Simulation summary

According to r2SCAN+SOC, Cu7 Tl1 (Fm-3m) has a formation energy of 0.16 eV per atom. At the r2SCAN level, Se6 Sn1 Ta1 Ti1 (P3m1) (remark: doubtful: it includes the strain energy of another functional's geometry) shows a formation energy of -0.84 eV per atom. At the r2SCAN level, Ag1 As2 K5 (R-3m) shows a formation energy of -0.48 eV per atom. According to r2SCAN, B4 Mo1 Re2 (Immm) has a formation energy of -0.19 eV per atom. According to PBEsol, Au2 Si2 U1 (I4/mmm) has a formation energy of -0.24 eV per atom. At the BEEF-vdW level, Al1 Cu3 Ga2 Te6 (Cm) (Cm ordered phase, 40% dissimilar pairs) (remark: doubtful: it includes the strain energy of another functional's geometry) shows a formation energy of -0.23 eV per atom. Measurements on Bi2Se2Te (R-3m) find a formation enthalpy of -128 kJ/mol. At the PBEsol level, Bi2Se2Te (I4/mmm) shows a formation energy of -0.06 eV per atom. According to PET-OMat-S (machine-learned potential), Ni1 Ru1 Zr4 (P4/mmm) has a formation energy of -0.34 eV per atom.